First-principles data

crystal	case	method	remark	result
Si(100)-(2×1):Cl with one Cl per dimer atom	(1-ethyl-1,4-cyclohexadiene)(ethylbenzene)ruthenium adsorbed, 1.18 nm² cell	transition-state theory on optB88-vdW//r2SCAN+rVV10	not checked against measurements; an electron probably moves on adsorption; crowded by its periodic images	Arrhenius desorption activation energy of the intact molecule at 250 °C 0.86 eV; log10 of the molecular desorption rate constant in s⁻¹ at 150 °C 7.8; log10 of the molecular desorption rate constant in s⁻¹ at 250 °C 9.8; log10 of the molecular desorption rate constant in s⁻¹ at 350 °C 11.1; log10 of the molecular desorption rate constant in s⁻¹ at 450 °C 12.0
methylated amorphous SiO2 (a model of SiOCH), with 2.8 Si-CH3 and 1.4 OH per nm², carrying the product of O-H* + Ru(dmpd)2 → O-Ru(dmpd)* + Hdmpd	H2 adsorbed, 1.45 nm² cell	transition-state theory on r2SCAN+rVV10	not checked against measurements; one patch of a glass that a learned potential made; the precursor's own reaction is doubtful; the slab may have a lower form	Arrhenius desorption activation energy of the intact molecule at 250 °C 0.44 eV; log10 of the frequency factor for molecular desorption in s⁻¹ at 250 °C 15.3; log10 of the molecular desorption rate constant in s⁻¹ at 150 °C 10.2; log10 of the molecular desorption rate constant in s⁻¹ at 250 °C 11.2; log10 of the molecular desorption rate constant in s⁻¹ at 350 °C 11.8; log10 of the molecular desorption rate constant in s⁻¹ at 450 °C 12.3